DFT results

| Compound | Functional | Result |
|---|---|---|
| MoSe$_{2}$(0001) (P6$_{3}$/mmc) deposited on Ba$_{3}$V$_{2}$O$_{8}$(0001) (R$\bar{3}$m) | r2SCAN+rVV10 | interfacial work of separation 0.331 J m⁻²; shortest nearest-neighbour distance across the interface 3.58 Å; potential step due to the interface dipole 0.447 eV |
| I4/mmm SrO2(001) on P63mc AlN(10-10) | r2SCAN+rVV10 | interfacial work of separation 1.38 J m⁻²; shortest nearest-neighbour distance across the interface 1.55 Å; potential step due to the interface dipole -0.939 eV |
| P-3m1 HfS2(0001) on R-3m RbPrSe2(10-14) | r2SCAN+rVV10 | interfacial work of separation 0.321 J m⁻²; shortest nearest-neighbour distance across the interface 3.40 Å; potential step due to the interface dipole 0.576 eV |
| Mg(0001) (P6$_{3}$/mmc) deposited on ScPt(111) (Pm$\bar{3}$m) | r2SCAN+rVV10 | interfacial work of separation 2.47 J m⁻²; shortest nearest-neighbour distance across the interface 2.59 Å; interfacial contact potential -0.461 eV |